Crystal, Symmetry, System, Functional, Defect formation energy [eV]
InGaAs2, R3, "neutral As interstitial, 32-atom cell, from the pure elements", GGA-PBEsol, 2.0